Computed values

1. AlN(10-10) surface with every topmost Al capped by one NH2 and every topmost N by one H, C atom (in C4H10AlO; bonded to H, O and 2 C) of the adsorbed product of the step N-H* + AlMe2(OiPr) → N-AlMe(OiPr)* + CH4, areal coverage of 1.08 per square nanometer: r2SCAN ΔSCF on r2SCAN+rVV10 geometries (remark: its lab check passed, but had no case like this; the product may have lower forms) C 1s XPS binding energy referred to the vacuum level of the surface before adsorption and calibrated to a single measured peak 290.87 eV
2. gas-phase dissociative electron attachment e⁻ + Sn(iPr)(NMe2)2 → Sn(iPr)(NMe2)⁻ + NMe2: ωB97M-V//ωB97X-D3(BJ) (remark: not checked against measurements) thermochemical threshold at 0 K 0.54 eV
3. dimerized Si(100) (2×1) with a single F chemisorbed on every dimer atom, one impact of a neutral 15 eV Ar atom, incident along the normal, on a line that passes 1.31 Å from Si 2.5 Å below the top and 0.63 Å from Si 3.9 Å below the top, slab at 0 K, depths below the host's highest atom, negative above it: r2SCAN molecular dynamics (remark: one trajectory, not a mean) projectile depth position (t = 48.8 fs) -0.12 Å, projectile depth position (t = 57.7 fs) 0.52 Å, projectile depth position (t = 68.5 fs) 1.14 Å, projectile depth position (t = 82.6 fs) 1.65 Å, projectile depth position (t = 157.6 fs) 0.63 Å, projectile depth position (t = 211.6 fs) -1.32 Å
4. reaction AlH2(hfac)* → AlH2* + hfac* on Al-terminated θ-CuAl2(001), hfac: hexafluoroacetylacetonate: RPBE//rev-vdW-DF2 (remark: DFT didn't follow the whole path) intrinsic activation energy of the surface step, from the adsorbed reactant 0.81 eV, apparent activation energy relative to the gas-phase reactant -0.28 eV
5. LiNbO3 (lithium niobium oxide) [#161], LiNbO3-type, (11-20)[1-100] shear, other stress components relaxed: DFT-r2SCAN true shear stress τ at γ = 17.5% 9.11 GPa, true shear stress τ at γ = 19.2% 8.86 GPa, true shear stress τ at γ = 21% 6.84 GPa
6. rock-salt MgO with 4 Be for Mg in 16 formula units, one quasi-random cell, (111) film at +1% biaxial strain, space group P1: r2SCAN+rVV10 (remark: not checked against measurements; for one orientation of the dopants) effective CN of Mg atoms 5.8, maximum magnesium offset with respect to its site in the ideal structure 0.26 Å, maximum oxygen offset with respect to its site in the ideal structure 0.30 Å
7. Ge(001)–GeO2 interface, O atom (bonded to 2 Ge at 1.74 to 1.77 Å with an angle of 118°; 4.0 Å into the amorphous GeO2 from the interface) in a stack: PBEsol ΔSCF on HSE06 geometries (remark: atoms' shifts narrowly missed their lab check; one small model of the interface) O 1s chemical shift from the average binding energy in the bulk-like region of the amorphous GeO2 -0.13 eV, initial-state ΔBE(O 1s) vs. mean line in the a-GeO2 interior -0.11 eV, final-state term of ΔEB(O 1s) relative to the mean line inside the a-GeO2 -0.02 eV
8. amorphous indium gallium zinc oxide with an atomic ratio of In:Ga:Zn = 3:1:1, O atom (bonded to 2 In and 1 Ga; 2.83 Å from the defect) at an O vacancy holding one H (charge +1; as H on metal; the missing O was bonded to 2 In, 1 Ga and 1 Zn; nearest metals Ga at 1.9 Å, In at 2.4 Å, In at 2.5 Å, Zn at 2.6 Å and In at 3.4 Å): LAK on r2SCAN geometries (remark: such values missed their lab check; a learned potential made the glass) C_Q(¹⁷O) 3.38 MHz
9. gas-phase reaction Cd(NEt2)2 → Cd(NHEt)(NEt2) + C2H4: CCSD(T)//PBE0-D3(BJ) (remark: not checked against measurements) reaction enthalpy at 298 K 80.4 kJ/mol
10. the product complex of the gas-phase reaction RuCp2 + SiF(OSiH3)3 → RuCpF + Si(OSiH3)3(cyclo[CHCHCHCHCH]), singlet; second reactant: a molecular model of a fluoride; surface modeled: silica: PW6B95-D3(BJ)//ωB97X-D3(BJ) (remark: not checked against measurements) enthalpy minus the summed enthalpies of the isolated reactants, all at 298 K 206.1 kJ/mol
11. V_O near the a-Al2O3/a-InGaZn4O7 interface, 6.7 Å into the amorphous InGaZn4O7 from interface 2, total charge +2, reaction: H in the O vacancy + H on a nearby anion → the vacancy + H2: HSE06 + transition-state theory with a kT/h prefactor (remark: one path at one site in one model; may include a change elsewhere in the stack; not checked against measurements) log₁₀ of the forward reaction rate (s⁻¹) including zero-point energy at 125 °C -4.3, log₁₀ of the forward reaction rate (s⁻¹) including zero-point energy at 400 °C 3.0, log10 k_−1 (k_−1 in s⁻¹, reverse step, ZPE-corrected) at 125 °C 6.0, log10 k_−1 (k_−1 in s⁻¹, reverse step, ZPE-corrected) at 400 °C 9.1
12. Au_5 cluster on TiN(111) with NH at 100% of the next-layer N sites, no chemical reaction with the support: r2SCAN+rVV10 (remark: this method missed its lab check; a larger cell may hold a lower, longer shape; an idealized termination) energy of the heaped or upright form less the flat-lying form 0.81 eV
13. a-SiC:H with 42 at.% H (modeled as Si40C44H60), reaction Si-C + H2 → Si-H + H-C of one molecule with one Si-C bond, single representative site, Si-C length 1.88 Å, attacked Si coordination 1 H + 3 C, leaving C coordination 2 H + 2 Si, angles at C of 108, 111 and 112 deg to the bond: transition-state theory on r2SCAN+rVV10 (remark: not checked against measurements; the glass is a bond-switching model; other bonds change too; no tunnelling or back reaction) log₁₀ A (pre-exponential factor A in s⁻¹, with zero-point correction, 900 °C) 11.8
14. amorphous indium gallium zinc oxide with an atomic ratio of In:Ga:Zn = 3:1:2, Zn atom (bonded to 4 O at 1.93 to 2.12 Å), sample 5, generated by quenching, no defect introduced: r2SCAN with semicore states (remark: such values missed their lab check; a learned potential made the glass) electric quadrupole interaction constant C_Q(⁶⁷Zn) -22.3 MHz
15. amorphous Si2N2O surface model with NH2, OH and NH groups at respective areal densities of 1.7, 3.4 and 3.4 nm⁻², reaction O-H* + HfCl4 → O-HfCl3* + HCl, cell footprint 1.18 nm²: r2SCAN+rVV10 (remark: not checked against measurements; its edge-sharing tetrahedra may be unusually reactive; one patch of a glass that a learned potential made; the adsorbed by-product has given its proton to another atom; the slab has a lower form) ΔE, separated reactants → adsorbed products -1.10 eV, product desorption energy 0.74 eV
16. amorphous Al2O3 surface bearing 7.2 OH groups per nm², reaction O-H* + SiMe2(nBu)(NMe2) → O-SiMe2(nBu)* + HNMe2 (SiMe2(nBu)(NMe2) = butyl(dimethylamino)dimethylsilane), cell footprint 2.22 nm²: r2SCAN+rVV10 (remark: one patch of a glass that a learned potential made; the slab has a lower form) Bader charge of the reacting O atom at the transition state -1.70 e, Bader charge of the reacting H atom at the transition state 0.47 e, Bader charge of the reacting Si atom at the transition state 2.98 e, Bader charge of the reacting N atom at the transition state -1.20 e